Computed values

polar orthorhombic (Pca21) ZrO<sub>2</sub> with Y on 3.12% of the cation sites and Cl on 1.56% of the anion sites, cell and ions relaxed to zero stress, single Zr<sub>31</sub>YO<sub>63</sub>Cl SQS cell | r²SCAN+rVV10 | crystallographic density: 5.982 g/cm^3 | effective frequency of the polar lattice vibrations: 301 cm⁻¹
hafnium(IV) silicate (space group I4<sub>1</sub>/amd, No. 141), Al–B complex (Al<sub>Si</sub>–B<sub>Si</sub>), charge -1, spin 1/2, about Cs symmetry, nucleus: Hf with 8 O at 2.07 to 2.31 Å, 2.31 Å from the atom with the most spin | DD-PBE0 on HSE06 geometries (remark: the isotropic part lacks core polarization) | Hf-177 isotropic HFCC: -11.4 MHz | dipolar ¹⁷⁷Hf hyperfine coupling constant T (A∥ = a<sub>iso</sub> + 2T): -0.68 MHz
H:Si<sub>0.5</sub>Ge<sub>0.5</sub>(100)-2×1 with both atoms of every dimer singly H-terminated, band of the N-C stretch of CH2 bonded to C and N (mixed with the N-C stretch of CH3 bonded to N; the higher in wavenumber of 2 such; 3 modes per cell) at the reacting site after the step Si-H* + Hf(NEtMe)4 → Si-Hf(NEtMe)3* + HNEtMe, in-plane cell area of 1.2 nm² | r²SCAN+rVV10 (remark: one random arrangement of the alloy; the product may have lower forms) | d<sub>avg</sub> of the bonds involved in the stretching mode: 1.453 Å | longitudinal interatomic force constant (Cartesian IFC) of the bond: 19.1 eV/Å² | weight of the assigned motion in the band: 40 %
Si(110), with one H on each top Si atom, then modified (added HCl: 3.2 per nm²), recoil ejection of SiHCl2 from the surface, kick along the outward normal to the group SiHCl2 as a whole, which has 1 Si-Si bond to the surface and whose Si lies 1.43 Å below the highest atom, 1.25 nm² cell at 0 K, one trajectory after a recoil of 5.125 eV | r²SCAN molecular dynamics | normal kinetic energy of SiHCl<sub>2</sub> at 18.39 fs: 4.39 eV | normal kinetic energy of SiHCl<sub>2</sub> at 35.99 fs: 3.40 eV | normal kinetic energy of SiHCl<sub>2</sub> at 55.79 fs: 2.45 eV | normal kinetic energy of SiHCl<sub>2</sub> at 82.19 fs: 1.51 eV | normal kinetic energy of SiHCl<sub>2</sub> at 117.39 fs: 0.64 eV
β-Si3N4 (space group P63/m), B on Si's site next to C on Si's site, net spin 1 μB at charge 0 and 0 μB at charge -1, in a metastable form at charge -1 | HSE06 (remark: the pair isn't bound at some charges) | total mass-weighted distortion ΔQ (0/-1): 1.16 amu^½ Å | maximum ionic displacement between the 0 and -1 charge states: 0.12 Å
aqueous cleavage of the Si-H bond of Si(OH)-H on an edge of a ten-atom cage cut from silicon and capped with H, as on a (100) face (a cluster model of silicon) by water (helped by NH3), associative pathway, 3 additional explicit waters, etchant concentration 1 mol/L | r²SCAN-D4/SMD//B3LYP-D4 (remark: this method missed its lab check; rough, as its top isn't a saddle) | largest free energy barrier at 25 °C measured from the reactants or any preceding minimum: 68.7 kJ/mol | log10 of the Eyring rate constant per bond (s⁻¹) at 25 °C and 1 M etchant: 0.8
I/TiN(100) with 2.8 I atoms nm⁻² adsorbed on the originally clean surface, reaction I(g) → I(surface), surface area of 0.71 nm² per cell | r²SCAN+rVV10 (remark: not checked against measurements) | mean energy change of the reaction on going from zero to this coverage: -3.00 eV
interstitial hydrogen near the interface between Al<sub>2</sub>O<sub>3</sub> and Si(001), 0.2 Å into the amorphous Al2O3 from interface 1, the upper (001) face of Si against Al2O3, bonded to 1 O at charge +1, bonded to 1 Si at charge -1 | HSE06 (remark: one site in one model; a metastable level; includes a wider rearrangement of the stack; its rebonding leaves an atom further out short of a bond; not converged with the cell's size; its depth differs with its charge; this method missed its lab check; includes rebonding) | mass-weighted distortion ΔQ (+1/0): 23.0 amu^½ Å
Ta migration along the fcc Ir Σ11 (113)[1-10] symmetric tilt GB | PBEsol (remark: the same calculation in r2SCAN missed its lab check) | E<sub>seg</sub> relative to the most stable bulk Ir site (negative = bound): -0.10 eV
hafnium zirconate (space group Pc, No. 7), Sc–Ta complex (Sc<sub>Hf</sub>–Ta<sub>Hf</sub>), polar orthorhombic phase, Hf and Zr in alternate (001) planes, charge +1, spin 1/2, about C1 symmetry, nucleus: O with 2 Hf at 2.04 to 2.22 Å and 1 Zr at 2.15 Å, 2.56 Å from the atom with the most spin | HSE06 | p-projected spin magnetization within the atom's PAW sphere: 0.088 electrons
single adsorbed Co atom on Co(0001) with Cl coadsorbed at 0.25 ML | r²SCAN+rVV10 (remark: this method missed its lab check on metal adatoms; the adatom is metastable, as it's lower once it enters or rearranges the surface; the added element's arrangement is assumed) | E<sub>ad</sub>, free-atom reference (negative for exothermic adsorption): -3.830 eV
CH<sub>3</sub>CHI adsorbed on Rh(111) with an I precoverage of 5.0 nm⁻², in-plane cell area 1.01 nm² | rev-vdW-DF2 | Bader charge on the adsorbate (net): -0.06 e | change in surface work function after adsorption: -0.07 eV | wavenumber of the stiffest harmonic adsorbate mode: 3015 cm⁻¹
hafnium(IV) oxide (space group Pca2<sub>1</sub>, No. 29), polar orthorhombic structure with a > c > b, (110) plane sheared in the [001] direction, all other stresses relaxed to zero | r2SCAN | elastic strain energy per atom at a shear strain of 1.4%: 0.7 meV atom⁻¹ | elastic strain energy per atom at a shear strain of 3.5%: 4.2 meV atom⁻¹ | elastic strain energy per atom at a shear strain of 5.2%: 9.3 meV atom⁻¹ | elastic strain energy per atom at a shear strain of 6.1%: 12.5 meV atom⁻¹ | elastic strain energy per atom at a shear strain of 7%: 16.2 meV atom⁻¹ | elastic strain energy per atom at a shear strain of 8.8%: 24.5 meV atom⁻¹
GeSe<sub>2</sub> glass, one NH3 molecule, most stable site in a single supercell, center 2.51 Å from the nearest unperturbed host atom, shortest guest–host distance d(N–Se) = 2.71 Å, static | r²SCAN+rVV10 (remark: a learned potential made the glass; counted from a lower form of the glass) | Bader charge q<sub>mol</sub> of the molecule: 0.06 e | maximum intramolecular bond distance: 1.021 Å | largest shift in position of a host atom: 1.86 Å | strain energy E<sub>strain</sub> of the host glass: 0.03 eV
cubic ceric oxide, Ce-site Sc (Sc<sub>Ce</sub>), M<sub>tot</sub> = 2 μ_B at q = +1, M<sub>tot</sub> = 1 μ_B at q = 0 | r2SCAN (remark: the same atoms are lower as another defect; from an extrapolated curve; such values missed their lab check) | reorganization energy in charge state +1, from the optimized geometry of charge state 0: 0.70 eV | electron–phonon coupling strength (Huang–Rhys factor) in charge state +1, from the geometry of charge state 0: 23
polar o-ZrO<sub>2</sub> co-doped on the cation sublattice with La (9.38%) and V (9.38%), zero stress, single Zr<sub>26</sub>La<sub>3</sub>V<sub>3</sub>O<sub>64</sub> SQS, single domain, axis 1 ∥ long axis, axis 3 ∥ P (fluorite reference) | r2SCAN (remark: not checked against measurements; the polar phase is strongly distorted) | stiffness coefficient C11: 193 GPa | stiffness coefficient C22: 297 GPa | stiffness coefficient C33: 311 GPa | stiffness coefficient C23: 115 GPa | stiffness coefficient C13: 63 GPa | stiffness coefficient C12: 79 GPa